Simulation summary

Within MACE-MPA-0 (machine-learned potential), ZrGe$_3$O$_8$ (space group P2/c, No. 13) (ordered P2/c structure with 25% unlike-atom pairs) is found to have an energy per atom referenced to the C222 atomic arrangement of -20.49 meV per atom.
Within MS2, In$_3$P$_2$As (space group I$\bar{4}$m2, No. 119) (remark: doubtful: it includes the strain energy of another functional's geometry) is found to have an energy per atom referenced to the C222 atomic arrangement of 0.430 meV per atom.